Computed values

crystal	space group	case	method	remark	result
FrK2H3	P-3m1	(11-20) surface, 8.3 Å film	mTASK	doubtful	calculated VBM–CBM gap 3.7 eV
MgSc2Zr	P4/mmm, #123	-	DFT-PBEsol	-	density of electronic states g(E) within roughly 0.4 eV on either side of the Fermi level 1.089 states/eV per atom
Ti3Cu4Ge2	P31m, #157	-	DFT (LDA)	-	density of electronic states g(E) within roughly 0.4 eV on either side of the Fermi level 0.553 states/eV per atom
Ni2AuInSb	P3m1	(11-20) surface, 4.2 Å film	DFT-PBEsol	-	vacuum work function 4.6 eV
Cd4FeOSe4	I-4, #82	-	DFT-PBEsol	-	mean atomic volume 24 Å³ per atom
La2Zn4SnGe3	C222, #21	-	optPBE-vdW	-	density of electronic states g(E) within roughly 0.4 eV on either side of the Fermi level 0.420 states/eV per atom
dihafnium silicide	I4/mcm, #140	cobalt dopant on a hafnium site (Co_Hf), 1 in 16	DFT-PBEsol	-	density of electronic states g(E) within roughly 0.4 eV on either side of the Fermi level 0.596 states/eV per atom; spin polarization near E_F 0.12 %; total magnetic moment per cell 0.486 μ_B; largest single-site spin moment (m_max) 0.431 μ_B
FeRh4ZnSn2	P4/mmm	-	MACE-MPA-0 (machine-learned potential)	-	mean atomic volume 15 Å³ per atom